Simulation summary

| Formula | Symmetry | Case | Theory | Remark | Result |
|---|---|---|---|---|---|
| BeTe2Zn | Pmn21 | CB electrons | r²SCAN + SOC | - | Seebeck coefficient at 900 K (doping 1e+18 per cm³) -716 μV/K; Seebeck coefficient at 900 K (doping 1e+19 per cm³) -518 μV/K; Seebeck coefficient at 900 K (doping 1e+20 per cm³) -322 μV/K; Seebeck coefficient at 900 K (doping 1e+21 per cm³) -141 μV/K |
| AsGeP | P21 | CB electrons | r²SCAN + SOC | The undoped crystal's own electrons and holes change the coefficient by 10 μV/K or more up to 10¹⁸ per cm³ at 900 K, and the second set's often at heavier doping and lower temperature too. Those values hang on the gap, and on giving electrons and holes the same relaxation time. r2SCAN usually makes a gap too narrow. HSE06 gives these bands a gap of 1.42 eV | Seebeck coefficient at 900 K (doping 1e+18 per cm³) -592 μV/K; Seebeck coefficient at 900 K (doping 1e+19 per cm³) -408 μV/K; Seebeck coefficient at 900 K (doping 1e+20 per cm³) -221 μV/K; Seebeck coefficient at 900 K (doping 1e+21 per cm³) -97 μV/K |
| corundum-type In2O3 | - | hole carriers | r²SCAN + SOC | - | Seebeck coefficient at 900 K (doping 1e+18 per cm³) 932 μV/K; Seebeck coefficient at 900 K (doping 1e+19 per cm³) 734 μV/K; Seebeck coefficient at 900 K (doping 1e+20 per cm³) 536 μV/K; Seebeck coefficient at 900 K (doping 1e+21 per cm³) 339 μV/K |
| RbLaO2 | R-3m | holes | HSE06 + SOC | - | Seebeck coefficient at 900 K (doping 1e+18 per cm³) 865 μV/K; Seebeck coefficient at 900 K (doping 1e+19 per cm³) 667 μV/K; Seebeck coefficient at 900 K (doping 1e+20 per cm³) 469 μV/K; Seebeck coefficient at 900 K (doping 1e+21 per cm³) 274 μV/K |
| HP-B3KO5 | C2/c | hole carriers | HSE06 + SOC | The holes are so heavy that they may hop rather than move in bands, which the calculation assumes | Seebeck coefficient at 900 K (doping 1e+18 per cm³) 783 μV/K; Seebeck coefficient at 900 K (doping 1e+19 per cm³) 585 μV/K; Seebeck coefficient at 900 K (doping 1e+20 per cm³) 386 μV/K; Seebeck coefficient at 900 K (doping 1e+21 per cm³) 186 μV/K |
| GaInO4Zn | R3m | hole carriers | r²SCAN + SOC | - | Seebeck coefficient at 900 K (doping 1e+18 per cm³) 787 μV/K; Seebeck coefficient at 900 K (doping 1e+19 per cm³) 589 μV/K; Seebeck coefficient at 900 K (doping 1e+20 per cm³) 391 μV/K; Seebeck coefficient at 900 K (doping 1e+21 per cm³) 200 μV/K |
| BiGaO5Zr | C2/c | hole carriers | r²SCAN + SOC | - | Seebeck coefficient at 900 K (doping 1e+18 per cm³) 705 μV/K; Seebeck coefficient at 900 K (doping 1e+19 per cm³) 507 μV/K; Seebeck coefficient at 900 K (doping 1e+20 per cm³) 314 μV/K; Seebeck coefficient at 900 K (doping 1e+21 per cm³) 144 μV/K |
| LiMnO4·3H2O | P63mc | CB electrons | HSE06 + SOC | The electrons are so heavy that they may hop rather than move in bands, which the calculation assumes | Seebeck coefficient at 900 K (doping 1e+18 per cm³) -903 μV/K; Seebeck coefficient at 900 K (doping 1e+19 per cm³) -704 μV/K; Seebeck coefficient at 900 K (doping 1e+20 per cm³) -506 μV/K; Seebeck coefficient at 900 K (doping 1e+21 per cm³) -305 μV/K |
| Ag2BaS3SeSn | P1 | CB electrons | HSE06 + SOC | - | Seebeck coefficient at 900 K (doping 1e+18 per cm³) -489 μV/K; Seebeck coefficient at 900 K (doping 1e+19 per cm³) -295 μV/K; Seebeck coefficient at 900 K (doping 1e+20 per cm³) -128 μV/K |
| cristobalite-type AsBO4 | - | hole carriers | r²SCAN + SOC | - | Seebeck coefficient at 900 K (doping 1e+18 per cm³) 899 μV/K; Seebeck coefficient at 900 K (doping 1e+19 per cm³) 701 μV/K; Seebeck coefficient at 900 K (doping 1e+20 per cm³) 502 μV/K; Seebeck coefficient at 900 K (doping 1e+21 per cm³) 305 μV/K |
| As3Ge2Hg2P | C2 | CB electrons | r²SCAN + SOC | The undoped crystal's own electrons and holes change the coefficient by 10 μV/K or more up to 10¹⁸ per cm³ at 300 K, up to 10¹⁹ at 600 K and up to 10¹⁹ at 900 K, and the second set's often at heavier doping and lower temperature too. Those values hang on the gap, and on giving electrons and holes the same relaxation time. r2SCAN usually makes a gap too narrow. HSE06 gives these bands a gap of 0.04 eV | Seebeck coefficient at 900 K (doping 1e+18 per cm³) -49 μV/K; Seebeck coefficient at 900 K (doping 1e+19 per cm³) -94 μV/K; Seebeck coefficient at 900 K (doping 1e+20 per cm³) -143 μV/K |
| B2Ba2S6Sr | C2/m | CB electrons | HSE06 + SOC | - | Seebeck coefficient at 900 K (doping 1e+18 per cm³) -676 μV/K; Seebeck coefficient at 900 K (doping 1e+19 per cm³) -478 μV/K; Seebeck coefficient at 900 K (doping 1e+20 per cm³) -288 μV/K; Seebeck coefficient at 900 K (doping 1e+21 per cm³) -127 μV/K |
| CaO6PdTe | P-31c | hole carriers | r²SCAN + SOC | The holes are so heavy that they may hop rather than move in bands, which the calculation assumes | Seebeck coefficient at 900 K (doping 1e+18 per cm³) 858 μV/K; Seebeck coefficient at 900 K (doping 1e+19 per cm³) 660 μV/K; Seebeck coefficient at 900 K (doping 1e+20 per cm³) 462 μV/K; Seebeck coefficient at 900 K (doping 1e+21 per cm³) 263 μV/K |
| BaBi2O4 | C2/m | hole carriers | r²SCAN + SOC | - | Seebeck coefficient at 900 K (doping 1e+18 per cm³) 784 μV/K; Seebeck coefficient at 900 K (doping 1e+19 per cm³) 586 μV/K; Seebeck coefficient at 900 K (doping 1e+20 per cm³) 387 μV/K; Seebeck coefficient at 900 K (doping 1e+21 per cm³) 188 μV/K |
| GePtSe4 | C2/m | CB electrons | HSE06 + SOC | - | Seebeck coefficient at 900 K (doping 1e+18 per cm³) -420 μV/K; Seebeck coefficient at 900 K (doping 1e+19 per cm³) -544 μV/K; Seebeck coefficient at 900 K (doping 1e+20 per cm³) -354 μV/K; Seebeck coefficient at 900 K (doping 1e+21 per cm³) -176 μV/K |
| HfNPZn | R-3m | hole carriers | HSE06 + SOC | - | Seebeck coefficient at 900 K (doping 1e+18 per cm³) 329 μV/K; Seebeck coefficient at 900 K (doping 1e+19 per cm³) 396 μV/K; Seebeck coefficient at 900 K (doping 1e+20 per cm³) 215 μV/K; Seebeck coefficient at 900 K (doping 1e+21 per cm³) 56 μV/K |
| F6KNb | P42/mcm | CB electrons | HSE06 + SOC | The electrons are so heavy that they may hop rather than move in bands, which the calculation assumes | Seebeck coefficient at 900 K (doping 1e+18 per cm³) -889 μV/K; Seebeck coefficient at 900 K (doping 1e+19 per cm³) -690 μV/K; Seebeck coefficient at 900 K (doping 1e+20 per cm³) -492 μV/K; Seebeck coefficient at 900 K (doping 1e+21 per cm³) -291 μV/K |
| AlCsO8S2 | P-3m1 | CB electrons | r²SCAN + SOC | - | Seebeck coefficient at 900 K (doping 1e+18 per cm³) -551 μV/K; Seebeck coefficient at 900 K (doping 1e+19 per cm³) -354 μV/K; Seebeck coefficient at 900 K (doping 1e+20 per cm³) -169 μV/K |
| Ge2Sb2Se5 | P-3m1 | CB electrons | r²SCAN + SOC | The undoped crystal's own electrons and holes change the coefficient by 10 μV/K or more up to 10²⁰ per cm³ at 300 K, up to 10²⁰ at 600 K and up to 10²¹ at 900 K, and the second set's often at heavier doping and lower temperature too. Those values hang on the overlap, and on giving electrons and holes the same relaxation time. r2SCAN can close a real gap. HSE06 gives these bands no gap | Seebeck coefficient at 900 K (doping 1e+18 per cm³) -29 μV/K; Seebeck coefficient at 900 K (doping 1e+19 per cm³) -31 μV/K; Seebeck coefficient at 900 K (doping 1e+20 per cm³) -49 μV/K; Seebeck coefficient at 900 K (doping 1e+21 per cm³) -75 μV/K |
| PZn | Pbca | hole carriers | HSE06 + SOC | - | Seebeck coefficient at 900 K (doping 1e+18 per cm³) 595 μV/K; Seebeck coefficient at 900 K (doping 1e+19 per cm³) 398 μV/K; Seebeck coefficient at 900 K (doping 1e+20 per cm³) 208 μV/K; Seebeck coefficient at 900 K (doping 1e+21 per cm³) 73 μV/K |
| melilite-type Ge2O7Sr2Zn | - | CB electrons | HSE06 + SOC | - | Seebeck coefficient at 900 K (doping 1e+18 per cm³) -520 μV/K; Seebeck coefficient at 900 K (doping 1e+19 per cm³) -324 μV/K; Seebeck coefficient at 900 K (doping 1e+20 per cm³) -146 μV/K |
| Se4Tl3V | I-43m | hole carriers | r²SCAN + SOC | - | Seebeck coefficient at 900 K (doping 1e+18 per cm³) 814 μV/K; Seebeck coefficient at 900 K (doping 1e+19 per cm³) 617 μV/K; Seebeck coefficient at 900 K (doping 1e+20 per cm³) 418 μV/K; Seebeck coefficient at 900 K (doping 1e+21 per cm³) 221 μV/K |
| AsMgPSi | Cc | CB electrons | r²SCAN + SOC | - | Seebeck coefficient at 900 K (doping 1e+18 per cm³) -528 μV/K; Seebeck coefficient at 900 K (doping 1e+19 per cm³) -334 μV/K; Seebeck coefficient at 900 K (doping 1e+20 per cm³) -173 μV/K |
| O8Ti3Zn2 | C2/m | hole carriers | r²SCAN + SOC | - | Seebeck coefficient at 900 K (doping 1e+18 per cm³) 816 μV/K; Seebeck coefficient at 900 K (doping 1e+19 per cm³) 618 μV/K; Seebeck coefficient at 900 K (doping 1e+20 per cm³) 419 μV/K; Seebeck coefficient at 900 K (doping 1e+21 per cm³) 222 μV/K |